DFT results

r2SCAN meta-GGA run on Na2BaSnBr6 in R3 finished: volume per atom = 34.4 Å³/atom